[r²SCAN+U] V2OF5 (space group P1): stiffness coefficient c45 = -5.8 GPa, stiffness coefficient c46 = -4.0 GPa, stiffness coefficient c56 = 32.2 GPa
[r²SCAN+rVV10] La4Bi2SbN2 (space group C2/m): imaginary dielectric function ε_2 (interband only) at 0.5 eV = 2.5, imaginary dielectric function ε_2 (interband only) at 0.75 eV = 5.2, imaginary dielectric function ε_2 (interband only) at 1 eV = 6.8, imaginary dielectric function ε_2 (interband only) at 1.25 eV = 6.1, imaginary dielectric function ε_2 (interband only) at 1.5 eV = 11, imaginary dielectric function ε_2 (interband only) at 2 eV = 16